Computed values

According to r²SCAN, Mg4ReN5 (I4) has an E_form of -0.8 eV/atom.
At the r²SCAN+U level, Sr2FeCrO6 (C2/m) shows an E_form of -2.4 eV/atom.
At the r²SCAN level, YbLuGa4 (P-3m1) shows an E_form of -0.6 eV/atom.
According to r²SCAN, BaCa2Lu2O6 (Cmcm) has an E_form of -3.4 eV/atom.
At the r²SCAN+D4 level, C2H5O3Br (P1) (no spin) shows an E_form of -0.6 eV/atom.
At the r²SCANh level, Ba2SiS4 (P21/m) shows an E_form of -1.9 eV/atom.
According to r²SCAN+rVV10, Tl2PbO2 (Cmcm) has an E_form of -0.9 eV/atom.
At the PBEsol level, Li3InCl6 (Fmmm) shows an E_form of -1.6 eV/atom.